## C [Fd-3m], O substituting for C at the (111) coherent twin boundary, charge 0
HSE06 on r2SCAN geometries results
remark: not checked against measurements
segregation energy at the site closest to the fault plane (negative = bound): -0.073 eV
segregation energy at the lowest-energy site near the fault (negative = bound): -0.230 eV

## NTi [Fm-3m], Pd_Ti at the (111) CTB with a cation twin plane
r²SCAN results
remark: not checked against measurements; the reference site may not be converged; a lower structure may be missing
segregation energy at the site closest to the fault plane (negative = bound): -0.535 eV
change in fault energy per 1% of sites, estimated for a dilute random solid solution: 0.4 mJ/m²